DFT results

Q: What does transition-state theory on PBEsol give for an isolated In adatom at the A-type step (square microfacet) of Pd(111) (remark: the same calculation in r2SCAN+rVV10 missed its lab check on barriers; only a scale, as the barrier is under 3 kT)?
A: The rate per path of hopping on the terrace (100 °C) is 7.6e+10 s⁻¹, the rate per path of hopping on the terrace (250 °C) is 1.8e+11 s⁻¹ and the rate per path of hopping on the terrace (400 °C) is 2.8e+11 s⁻¹.

Task: estimate the transition-state theory on RPBE with r²SCAN+rVV10's prefactor result for a single Fe adatom at a close-packed step on the Mo(110) surface (remark: the same calculation in r2SCAN+rVV10 missed its lab check on barriers).
Answer: rate per path of hopping on the terrace (25 °C) 230000 s⁻¹, rate per path of hopping on the terrace (100 °C) 5.6e+06 s⁻¹, rate per path of hopping on the terrace (250 °C) 2.1e+08 s⁻¹ and rate per path of hopping on the terrace (400 °C) 1.6e+09 s⁻¹

Q: What does transition-state theory on RPBE give for a single Ti adatom at a close-packed step on the Ni(100) surface (remark: the same calculation in r2SCAN+rVV10 missed its lab check on barriers)?
A: The rate per path of hopping on the terrace (25 °C) is 53 s⁻¹, the rate per path of hopping on the terrace (100 °C) is 7700 s⁻¹, the rate per path of hopping on the terrace (250 °C) is 2.2e+06 s⁻¹ and the rate per path of hopping on the terrace (400 °C) is 5.2e+07 s⁻¹.

Task: estimate the transition-state theory on RPBE with PBEsol's prefactor result for a single Mn adatom at a B step (with a triangular microfacet) of Rh(111) (remark: the same calculation in r2SCAN+rVV10 missed its lab check on barriers).
Answer: rate per path of hopping on the terrace (25 °C) 2.3e+10 s⁻¹ and rate per path of hopping on the terrace (100 °C) 5.8e+10 s⁻¹

Task: estimate the transition-state theory on r²SCAN+rVV10 with PBEsol's prefactor result for an individual Zn adatom at the Ru(0001) B-step with triangular microfacets (remark: this method missed its lab check on barriers; the program warned about an electronic state; the slab's magnetism may be an artefact).
Answer: rate per path of hopping on the terrace (25 °C) 3.2e+10 s⁻¹ and rate per path of hopping on the terrace (100 °C) 7.3e+10 s⁻¹

Q: What does transition-state theory on RPBE with r²SCAN+rVV10's prefactor give for a single Pt adatom at a B step (with a triangular microfacet) of Mg(0001) (remark: the same calculation in r2SCAN+rVV10 missed its lab check on barriers; the adatom is metastable, as it's lower once it enters or rearranges the surface; the prefactor is assumed, and may be tenfold off)?
A: The rate per path of hopping on the terrace (25 °C) is 2e+09 s⁻¹, the rate per path of hopping on the terrace (100 °C) is 7.9e+09 s⁻¹, the rate per path of hopping on the terrace (250 °C) is 3.8e+10 s⁻¹ and the rate per path of hopping on the terrace (400 °C) is 9.2e+10 s⁻¹.

Task: estimate the transition-state theory on r²SCAN+rVV10 result for a single Sb adatom at a B step (with a triangular microfacet) of Au(111) (remark: this method missed its lab check on barriers).
Answer: rate per path of hopping on the terrace (25 °C) 1.4e+10 s⁻¹ and rate per path of hopping on the terrace (100 °C) 3.9e+10 s⁻¹

Q: What does transition-state theory on r²SCAN+rVV10 with PBEsol's prefactor give for an individual Ni adatom at the Zr(0001) B-step with triangular microfacets (remark: this method missed its lab check on barriers; the adatom is metastable, as it's lower once it enters or rearranges the surface; the slab's magnetism may be an artefact)?
A: The rate per path of hopping on the terrace (25 °C) is 5.6e+09 s⁻¹, the rate per path of hopping on the terrace (100 °C) is 2e+10 s⁻¹ and the rate per path of hopping on the terrace (250 °C) is 8.9e+10 s⁻¹.

Q: What does transition-state theory on RPBE with r²SCAN+rVV10's prefactor give for an isolated Al adatom at the A-type step (square microfacet) of Ag(111) (remark: the same calculation in r2SCAN+rVV10 missed its lab check on barriers; the adatom is metastable, as it's lower once it enters or rearranges the surface; only a scale, as the barrier is under 3 kT)?
A: The rate per path of hopping on the terrace (25 °C) is 5.8e+11 s⁻¹, the rate per path of hopping on the terrace (100 °C) is 7.9e+11 s⁻¹, the rate per path of hopping on the terrace (250 °C) is 1.1e+12 s⁻¹ and the rate per path of hopping on the terrace (400 °C) is 1.4e+12 s⁻¹.

Q: What does transition-state theory on r²SCAN+rVV10 with PBEsol's prefactor give for an individual Fe adatom at the Hf(0001) B-step with triangular microfacets (remark: this method missed its lab check on barriers; the adatom is metastable, as it's lower once it enters or rearranges the surface; functionals disagree on its spin; the slab's magnetism may be an artefact; only a scale, as the barrier is under 3 kT)?
A: The rate per path of hopping on the terrace (100 °C) is 6.4e+11 s⁻¹, the rate per path of hopping on the terrace (250 °C) is 1.3e+12 s⁻¹ and the rate per path of hopping on the terrace (400 °C) is 1.9e+12 s⁻¹.

Q: What does transition-state theory on r²SCAN+rVV10 give for a single Zr adatom at a B step (with a triangular microfacet) of Ir(111) (remark: this method missed its lab check on barriers; the program warned about an electronic state)?
A: The rate per path of hopping on the terrace (25 °C) is 1.4e+06 s⁻¹, the rate per path of hopping on the terrace (100 °C) is 2.5e+07 s⁻¹, the rate per path of hopping on the terrace (250 °C) is 6.7e+08 s⁻¹ and the rate per path of hopping on the terrace (400 °C) is 4.2e+09 s⁻¹.

Task: estimate the transition-state theory on RPBE with PBEsol's prefactor result for an isolated Sn adatom at the A-type step (square microfacet) of Pt(111) (remark: the same calculation in r2SCAN+rVV10 missed its lab check on barriers; only a scale, as the barrier is under 3 kT).
Answer: rate per path of hopping on the terrace (400 °C) 9e+10 s⁻¹

Q: What does transition-state theory on PBEsol with r²SCAN+rVV10's prefactor give for an isolated Co adatom at the A-type step (square microfacet) of Os(0001) (remark: the same calculation in r2SCAN+rVV10 missed its lab check on barriers)?
A: The rate per path of hopping on the terrace (25 °C) is 81000 s⁻¹, the rate per path of hopping on the terrace (100 °C) is 2.7e+06 s⁻¹, the rate per path of hopping on the terrace (250 °C) is 1.5e+08 s⁻¹ and the rate per path of hopping on the terrace (400 °C) is 1.4e+09 s⁻¹.

Q: What does transition-state theory on r²SCAN+rVV10 with PBEsol's prefactor give for a single Sn adatom at a close-packed step on the Nb(110) surface (remark: this method missed its lab check on barriers; the program warned about an electronic state; the slab's magnetism may be an artefact)?
A: The rate per path of hopping on the terrace (25 °C) is 1.9e+08 s⁻¹, the rate per path of hopping on the terrace (100 °C) is 1.2e+09 s⁻¹, the rate per path of hopping on the terrace (250 °C) is 8.9e+09 s⁻¹ and the rate per path of hopping on the terrace (400 °C) is 2.7e+10 s⁻¹.

Task: estimate the transition-state theory on r²SCAN+rVV10 with PBEsol's prefactor result for a single Bi adatom at a close-packed step on the Ta(110) surface (remark: this method missed its lab check on barriers; the program warned about an electronic state; the slab's magnetism may be an artefact).
Answer: rate per path of hopping on the terrace (25 °C) 1.2e+07 s⁻¹, rate per path of hopping on the terrace (100 °C) 1.2e+08 s⁻¹, rate per path of hopping on the terrace (250 °C) 1.7e+09 s⁻¹ and rate per path of hopping on the terrace (400 °C) 7.2e+09 s⁻¹

Task: estimate the transition-state theory on RPBE with r²SCAN+rVV10's prefactor result for a single In adatom at an A step (with a square microfacet) of Re(0001) (remark: the same calculation in r2SCAN+rVV10 missed its lab check on barriers; only a scale, as the barrier is under 3 kT).
Answer: rate per path of hopping on the terrace (25 °C) 1.7e+11 s⁻¹, rate per path of hopping on the terrace (100 °C) 2.5e+11 s⁻¹, rate per path of hopping on the terrace (250 °C) 3.8e+11 s⁻¹ and rate per path of hopping on the terrace (400 °C) 4.8e+11 s⁻¹